| Formula | Case | Theory | Remark | Result |
|---|---|---|---|---|
| Pca2_1 HfO₂:(Y,Ti) with 6.25% Y and 3.12% Ti on the cation sublattice and 1.56% charge-compensating V_O on the O sublattice | zero external stress, single Hf₂₉Y₂TiO₆₃ SQS cell, concerted ferroelectric switching by O migration across the cation layers via Pbcm | DFT (LDA) | not checked against measurements | transition-state energy for polarization switching, relative to the initial polar state 153.6 meV per formula unit; energy offset of the reversed-polarization state from the starting state, without dopant migration 5.5 meV per formula unit; P_s = ΔP/2 along the c axis 67.7 μC cm⁻² |
| w-ZnO:Be with Be at 33.3% of cation sites | zero pressure, single Zn₃₂Be₁₆O₄₈ SQS realization, lowest switching path found with all atoms free to move independently, 48 f.u. | DFT (LDA) | not checked against measurements | transition-state energy for polarization switching, relative to the initial polar state 59.7 meV per formula unit |
| w-AlN:In with In at 16.7% of cation sites | uniform switching path through layered-hexagonal, (0001) film, ε_biax = +1%, one quasirandom Al₄₀In₈N₄₈ cell | DFT (r2SCAN) | not checked against measurements | transition-state energy for polarization switching, relative to the initial polar state 439.4 meV per formula unit; energy offset of the reversed-polarization state from the starting state, without dopant migration 0.2 meV per formula unit; P_s = ΔP/2 along the c axis 125.6 μC cm⁻² |
| polar orthorhombic Hf₀.₅Zr₀.₅O₂ (space group 29) with cation-site Al at 6.25% and compensating O vacancies on 1.56% of the O sublattice | (001) thin film, in-plane biaxial strain -2%, one Hf₁₅Zr₁₅Al₂O₆₃ quasirandom supercell, homogeneous ferroelectric switching along the polar/spacer layer-exchange path | HSE06 on r2SCAN+rVV10 geometries | not checked against measurements | transition-state energy for polarization switching, relative to the initial polar state 36.7 meV per formula unit |
| layer-ordered wurtzite AlN with Sc on 41.7% of cation sites, all in every second (0001) cation layer | unstressed, Al₂₈Sc₂₀N₄₈ simulation cell, polarization switching of 48 f.u. along the lowest unconstrained path identified | DFT (r2SCAN) | not checked against measurements | transition-state energy for polarization switching, relative to the initial polar state 68.2 meV per formula unit |
| ZrO₂ (polar orthorhombic, No. 29) doped with Y and Ta on 6.25% and 6.25% of the cation sites respectively | (001) thin film, in-plane biaxial strain -2%, one Zr₂₈Y₂Ta₂O₆₄ quasirandom supercell, homogeneous ferroelectric switching along the polar/spacer layer-exchange path | r2SCAN+rVV10 | not checked against measurements | transition-state energy for polarization switching, relative to the initial polar state 40.2 meV per formula unit; energy offset of the reversed-polarization state from the starting state, without dopant migration -2.0 meV per formula unit; P_s = ΔP/2 along the c axis 59.9 μC cm⁻² |
| wurtzite Al0.75Sc0.25N with Ga on 50% of the cation sites | stress-free, one quasi-random Ga24Sc12Al12N48 cell, lowest unconstrained path found for polarization reversal in 48 formula units | DFT (LDA) | not checked against measurements | transition-state energy for polarization switching, relative to the initial polar state 89.2 meV per formula unit |
| wurtzite Al0.83Sc0.17N with La on 16.7% of the cation sites | stress-free, one quasi-random Al32Sc8La8N48 cell, lowest unconstrained path found for polarization reversal in 48 formula units | DFT (r2SCAN) | not checked against measurements; the path passes a structure below both polar states | transition-state energy for polarization switching, relative to the initial polar state 14.5 meV per formula unit |
| polar orthorhombic ZrO₂ (space group 29) with cation-site Mg at 3.12% and compensating O vacancies on 1.56% of the O sublattice | (001) film, biaxial strain ε = +2%, one Zr₃₁MgO₆₃ quasirandom cell, lowest-lying unconstrained +P to −P path found, 32 f.u. | DFT (r2SCAN) | not checked against measurements; the path passes a structure below both polar states; its saddle is one of uniform reversal | transition-state energy for polarization switching, relative to the initial polar state 13.1 meV per formula unit |
| Si-alloyed polar Pca2₁ ZrO₂ with Si on 6.25% of cation sites | ε = -2% (biaxial), (001) film, Zr₃₀Si₂O₆₄ SQS supercell, uniform P reversal along the tetragonal-mediated path | r2SCAN+rVV10 | not checked against measurements; the path passes a structure below both polar states | transition-state energy for polarization switching, relative to the initial polar state 28.3 meV per formula unit |
| polar orthorhombic ZrO₂ (space group 29) with cation-site Sc at 6.25% and compensating O vacancies on 1.56% of the O sublattice | ε = +3% (biaxial), (111) film, Zr₃₀Sc₂O₆₃ SQS supercell, uniform P reversal along the tetragonal-mediated path | DFT (LDA) | not checked against measurements; the polar phase is strongly distorted; probably an upper bound; the tetragonal structure is distorted | transition-state energy for polarization switching, relative to the initial polar state 19.3 meV per formula unit |
| polar orthorhombic HfO₂ (space group 29) with cation-site Sr at 3.12% and compensating O vacancies on 1.56% of the O sublattice | (001) film, biaxial strain ε = -3%, one Hf₃₁SrO₆₃ quasirandom cell, lowest-lying unconstrained +P to −P path found, 32 f.u. | DFT (r2SCAN) | not checked against measurements; the path passes a structure below both polar states | transition-state energy for polarization switching, relative to the initial polar state 30.1 meV per formula unit |
| cation–anion codoped Pca2₁ HfO₂ (Nb on 3.12% of cation sites, N on 1.56% of anion sites) | zero external stress, single Hf₃₁NbO₆₃N SQS cell, concerted ferroelectric switching by O migration across the cation layers via Pbcm | r2SCAN+rVV10 | not checked against measurements | transition-state energy for polarization switching, relative to the initial polar state 161.7 meV per formula unit; energy offset of the reversed-polarization state from the starting state, without dopant migration 3.8 meV per formula unit; P_s = ΔP/2 along the c axis 67.7 μC cm⁻² |
| Pca2₁ HfO₂ | (111) film biaxially strained by -2%, P reversal in 32 f.u., lowest path found, path unconstrained | DFT (r2SCAN) | not checked against measurements | transition-state energy for polarization switching, relative to the initial polar state 29.5 meV per formula unit |
| w-AlN:Er with Er at 33.3% of cation sites | zero pressure, single Al₃₂Er₁₆N₄₈ SQS realization, lowest switching path found with all atoms free to move independently, 48 f.u. | r2SCAN+rVV10 | not checked against measurements | transition-state energy for polarization switching, relative to the initial polar state 40.5 meV per formula unit |
| HfO₂ (polar orthorhombic, No. 29) doped with Lu and Ta on 6.25% and 6.25% of the cation sites respectively | zero pressure, single Hf₂₈Lu₂Ta₂O₆₄ SQS realization, lowest switching path found with all atoms free to move independently, 32 f.u. | DFT (r2SCAN) | not checked against measurements | transition-state energy for polarization switching, relative to the initial polar state 64.1 meV per formula unit |